compound	space group	theory	transverse wave speed cT in a polycrystalline solid [km s⁻¹]	Debye temperature from elastic constants [K]
Mn2Fe4CoNiPd4	Pmm2	PET-OMat-S (machine-learned potential)	2.356	330.3
Fe₃PtNi₂	P4/mmm, #123	GGA-PBEsol	3.081	450.0
Fe₅PtPd₃Ni	P4mm, #99	GGA-PBEsol	2.966	421.5
Zr₄Rh₄InGa₃	Imm2, #44	PET-MAD-S 1.6 (machine-learned potential)	2.224	287.7
Ca2Ag2CuNi7	Pm	r²SCAN	2.739	378.9
Ca₄H₆BrCl	C2/m, #12	PET-OMat-S (machine-learned potential)	3.110	419.2
Zn₄In₄Ga₃Ge	P1, #1	SevenNet-l3i5 (machine-learned potential)	1.083	133.1
Ti₆Ni₃AgAl₂	I4mm, #107	EAM (force field)	2.398	319.0
CaCdCu₄O₆	Pmm2, #25	SevenNet-0 (machine-learned potential)	2.170	311.5
AlInV₂O₈	C2/m, #12	GGA-PBEsol	3.590	517.0
Hf₁₁ZrFe₂Ni₂	Amm2, #38	PET-OMat-S (machine-learned potential)	1.965	245.7
Ba₃NiRu₂Ir₃Sb₅As	P1, #1	PET-OMat-S (machine-learned potential)	1.631	187.0
Y₂Ag₂Te₃S	Cm, #8	r²SCAN	1.982	217.7
RuOsTe₄	P2/m, #10	GGA-PBEsol	2.813	328.6
NbVP₈	C2, #5	PET-OMAD-S (machine-learned potential)	4.402	574.2
MgZn₅STe₃Se₂	Pm, #6	SevenNet-l3i5+D3(BJ) (machine-learned potential)	1.879	214.1
Co₆Pd₃PtNi₆	Fmm2, #42	PET-OMat-S (machine-learned potential)	2.911	420.9
TiCo6Si6	P6/mmm	GGA-PBEsol	4.746	695.9
La₂Zn₂CdGa₂	C2/m, #12	SevenNet-0 (machine-learned potential)	1.438	170.6
La₂Co₂PbGe₃Si₂	C2, #5	MACE-MPA-0 (machine-learned potential)	2.378	293.7
W₂NiIr₃Co₂	Pm, #6	MACE-MPA-0 (machine-learned potential)	3.005	420.8
CsRbNp₂Cu₂S₆	Amm2, #38	MACE-MPA-0 (machine-learned potential)	1.854	205.8
Ga₃SiCP₃	Pm, #6	r²SCAN	4.227	538.7
Y₃ScAl₂N₆	C2/m, #12	r²SCAN	4.533	647.4